HSE06 on r²SCAN geometries run on a-InGaZnO4 at a low density of 5.24 g/cm³, H atom (neighbours Ga at 1.53 Å (which has 3 O); nearest O at 2.36 and 2.53 Å) at an O vacancy holding one H (charge -1; as H on metal; the missing O was bonded to 2 In and 1 Ga; nearest metals In at 1.6 Å, In at 2.0 Å, In at 2.9 Å, In at 3.5 Å and Ga at 3.5 Å) (remark: such values missed their lab check, which had only other elements; a learned potential made the glass; metals trap two of the electrons, and in HSE06 such forms are almost never as stable as charge +1) finished: nuclear quadrupole coupling constant C_Q of ²H = 0.087 MHz, EFG asymmetry parameter η = 0.09
LAK on r²SCAN geometries run on amorphous InGaZnO_x (In/Ga/Zn molar ratio 3/1/2), H atom (neighbours In at 1.82 Å (which has 4 O), In at 1.94 Å (4 O); nearest O at 2.58 and 2.58 Å) at an O vacancy holding one H (charge +1; as H on metal; the missing O was bonded to 3 In and 1 Ga; nearest metals In at 2.0 Å, In at 2.2 Å, In at 2.3 Å, Ga at 2.8 Å and Zn at 3.2 Å) (remark: such values missed their lab check, which had only other elements; a learned potential made the glass) finished: nuclear quadrupole coupling constant C_Q of ²H = 0.053 MHz, EFG asymmetry parameter η = 0.57
r²SCAN run on amorphous InGaZnO_x (In/Ga/Zn molar ratio 4/2/3), H atom (neighbours Ga at 1.58 Å (which has 3 O); nearest O at 2.52 and 2.66 Å) at an O vacancy holding one H (charge -1; as H on metal; the missing O was bonded to 1 In, 1 Ga and 2 Zn; nearest metals In at 1.4 Å, In at 2.1 Å, In at 2.1 Å, Zn at 3.0 Å and Ga at 3.4 Å) (remark: such values missed their lab check, which had only other elements; a learned potential made the glass; metals trap two of the electrons, and in HSE06 such forms are almost never as stable as charge +1) finished: nuclear quadrupole coupling constant C_Q of ²H = 0.066 MHz, EFG asymmetry parameter η = 0.05
HSE06 on r²SCAN geometries run on amorphous In-Zn oxide (In:Zn = 1:2), H atom (neighbours Zn at 1.78 Å (which has 3 O), In at 1.86 Å (3 O); nearest O at 2.53 and 2.60 Å) at an O vacancy holding two H (charge 0; as two H on metals; the missing O was bonded to 4 In; nearest metals In at 2.3 Å, In at 2.6 Å, In at 2.6 Å, In at 2.8 Å and Zn at 3.0 Å) (remark: such values missed their lab check, which had only other elements; a learned potential made the glass) finished: nuclear quadrupole coupling constant C_Q of ²H = 0.045 MHz, EFG asymmetry parameter η = 0.79
r²SCAN run on In2O3 (amorphous), H atom (neighbours In at 1.88 Å (which has 4 O), In at 2.17 Å (5 O); nearest O at 2.81 and 2.81 Å) at an O vacancy holding one H (charge +1; as H on metal; the missing O was bonded to 4 In; nearest metals In at 2.2 Å, In at 2.2 Å, In at 2.4 Å, In at 2.6 Å and In at 3.6 Å) (remark: such values missed their lab check, which had only other elements; a learned potential made the glass; includes a lasting rearrangement of the glass) finished: nuclear quadrupole coupling constant C_Q of ²H = 0.042 MHz, EFG asymmetry parameter η = 0.37
HSE06 on r²SCAN geometries run on amorphous InGaZnO_x (In/Ga/Zn molar ratio 1/1/4), H atom (neighbours Ga at 1.60 Å (which has 3 O), In at 2.21 Å (5 O); nearest O at 2.56 and 2.66 Å) at an O vacancy holding one H (charge -1; as H on metal; the missing O was bonded to 1 In, 1 Ga and 1 Zn; nearest metals Ga at 2.0 Å, In at 2.1 Å, Zn at 2.4 Å, In at 3.2 Å and Zn at 3.5 Å) (remark: such values missed their lab check, which had only other elements; a learned potential made the glass; it may ionize in a larger cell; metals trap two of the electrons, and in HSE06 such forms are almost never as stable as charge +1) finished: nuclear quadrupole coupling constant C_Q of ²H = 0.063 MHz, EFG asymmetry parameter η = 0.30
HSE06 on r²SCAN geometries run on amorphous InGaZnO_x (In/Ga/Zn molar ratio 1/3/2), H atom (neighbours Zn at 1.76 Å (which has 3 O), In at 1.83 Å (5 O); nearest O at 2.40 and 2.57 Å) at interstitial H (charge -1; as H on metal; nearest metals Zn at 1.8 Å, In at 1.8 Å, Ga at 2.6 Å, Zn at 2.9 Å and Zn at 3.0 Å) (remark: such values missed their lab check, which had only other elements; a learned potential made the glass; usually not the lowest form at this charge) finished: nuclear quadrupole coupling constant C_Q of ²H = 0.058 MHz, EFG asymmetry parameter η = 0.25
LAK on r²SCAN geometries run on amorphous In-Zn oxide (In:Zn = 1:1), H atom (of a hydroxyl; nearest O at 0.993 and 1.68 Å; its O has In at 2.15 Å (which has 6 O), In at 2.18 Å (6 O), In at 2.54 Å (6 O)) at interstitial H (charge +1; as a hydroxyl; nearest metals In at 2.6 Å, Zn at 2.6 Å, In at 2.7 Å, In at 2.9 Å and In at 3.0 Å) (remark: such values missed their lab check, which had only other elements; a learned potential made the glass; includes a lasting rearrangement of the glass) finished: nuclear quadrupole coupling constant C_Q of ²H = 0.206 MHz, EFG asymmetry parameter η = 0.06
HSE06 on r²SCAN geometries run on Ga2O3 (amorphous), H atom (neighbours Ga at 1.69 Å (which has 3 O), Ga at 1.87 Å (4 O); nearest O at 2.40 and 2.47 Å; H at 2.22 Å) at an O vacancy holding two H (charge 0; as two H on metals; the missing O was bonded to 3 Ga; nearest metals Ga at 1.6 Å, Ga at 1.8 Å, Ga at 2.7 Å, Ga at 2.8 Å and Ga at 3.4 Å) (remark: such values missed their lab check, which had only other elements; a learned potential made the glass) finished: nuclear quadrupole coupling constant C_Q of ²H = 0.058 MHz, EFG asymmetry parameter η = 0.21
HSE06 on r²SCAN geometries run on amorphous In-Ga oxide (In:Ga = 2:1), H atom (neighbours In at 1.88 Å (which has 5 O), In at 1.96 Å (5 O); nearest O at 2.54 and 2.58 Å; H at 2.28 Å) at an O vacancy holding two H (charge 0; as two H on metals; the missing O was bonded to 3 In and 1 Ga; nearest metals Ga at 1.9 Å, In at 2.2 Å, In at 2.3 Å, In at 2.5 Å and In at 3.4 Å) (remark: such values missed their lab check, which had only other elements; a learned potential made the glass) finished: nuclear quadrupole coupling constant C_Q of ²H = 0.044 MHz, EFG asymmetry parameter η = 0.66
HSE06 on r²SCAN geometries run on amorphous InGaZnO_x (In/Ga/Zn molar ratio 2/2/1), H atom (neighbours Zn at 1.68 Å (which has 4 O), Ga at 1.69 Å (4 O); nearest O at 2.56 and 2.56 Å) at interstitial H (charge -1; as H on metal; nearest metals Zn at 1.7 Å, Ga at 1.7 Å, Ga at 3.1 Å, Ga at 3.4 Å and Zn at 3.5 Å) (remark: such values missed their lab check, which had only other elements; a learned potential made the glass; usually not the lowest form at this charge) finished: nuclear quadrupole coupling constant C_Q of ²H = 0.064 MHz, EFG asymmetry parameter η = 0.52
r²SCAN run on amorphous InGaZnO_x (In/Ga/Zn molar ratio 1/2/1), H atom (neighbours Ga at 1.66 Å (which has 4 O), Zn at 1.92 Å (3 O), In at 2.40 Å (5 O); nearest O at 2.58 and 2.60 Å) at an O vacancy holding two H (charge 0; as two H on metals; the missing O was bonded to 1 In, 2 Ga and 1 Zn; nearest metals Zn at 1.9 Å, Ga at 2.0 Å, In at 2.2 Å, Ga at 3.0 Å and Ga at 3.2 Å) (remark: such values missed their lab check, which had only other elements; a learned potential made the glass; includes a lasting rearrangement of the glass) finished: nuclear quadrupole coupling constant C_Q of ²H = 0.056 MHz, EFG asymmetry parameter η = 0.41
r²SCAN run on amorphous InGaZnO_x (In/Ga/Zn molar ratio 4/1/1), H atom (neighbours Ga at 1.63 Å (which has 4 O), In at 1.93 Å (5 O); nearest O at 2.39 and 2.54 Å) at an O vacancy holding one H (charge -1; as H on metal; the missing O was bonded to 2 In and 2 Ga; nearest metals Ga at 1.8 Å, Ga at 2.2 Å, In at 2.3 Å, In at 2.3 Å and Ga at 3.4 Å) (remark: such values missed their lab check, which had only other elements; a learned potential made the glass; the structure isn't a minimum in HSE06; it may ionize in a larger cell; metals trap two of the electrons, and in HSE06 such forms are almost never as stable as charge +1) finished: nuclear quadrupole coupling constant C_Q of ²H = 0.074 MHz, EFG asymmetry parameter η = 0.25
LAK on r²SCAN geometries run on amorphous InGaZnO_x (In/Ga/Zn molar ratio 10/1/1), H atom (neighbours In at 1.89 Å (which has 5 O), In at 2.24 Å (4 O); nearest O at 2.71 and 2.80 Å) at an O vacancy holding two H (charge +2; as one H on metal and a hydroxyl; the missing O was bonded to 2 In, 1 Ga and 1 Zn; nearest metals In at 2.1 Å, Zn at 2.2 Å, In at 2.2 Å, Ga at 2.4 Å and Ga at 3.7 Å) (remark: such values missed their lab check, which had only other elements; a learned potential made the glass) finished: nuclear quadrupole coupling constant C_Q of ²H = 0.033 MHz, EFG asymmetry parameter η = 0.49
LAK on r²SCAN geometries run on gallium zinc oxide (amorphous, 1 Ga per 5 Zn), H atom (neighbours Zn at 1.81 Å (which has 3 O), Zn at 1.83 Å (2 O), Zn at 1.84 Å (3 O); nearest O at 2.83 and 2.91 Å) at an O vacancy holding one H (charge -1; as H on metal; the missing O was bonded to 4 Zn; nearest metals Zn at 1.8 Å, Zn at 1.8 Å, Zn at 2.2 Å, Zn at 2.7 Å and Zn at 3.3 Å) (remark: such values missed their lab check, which had only other elements; a learned potential made the glass; metals trap two of the electrons, and in HSE06 such forms are almost never as stable as charge +1) finished: nuclear quadrupole coupling constant C_Q of ²H = -0.039 MHz, EFG asymmetry parameter η = 0.15
LAK on r²SCAN geometries run on amorphous InGaZnO_x (In/Ga/Zn molar ratio 2/1/3), H atom (of a hydroxyl; nearest O at 1.014 and 1.52 Å; its O has Zn at 1.98 Å (which has 4 O), In at 2.16 Å (5 O), Zn at 2.33 Å (4 O)) at an O vacancy holding two H (charge +2; as one H on metal and a hydroxyl; the missing O was bonded to 1 In and 2 Zn; nearest metals Zn at 1.9 Å, In at 2.2 Å, Zn at 2.4 Å, In at 3.1 Å and Zn at 3.6 Å) (remark: such values missed their lab check, which had only other elements; a learned potential made the glass) finished: nuclear quadrupole coupling constant C_Q of ²H = 0.149 MHz, EFG asymmetry parameter η = 0.10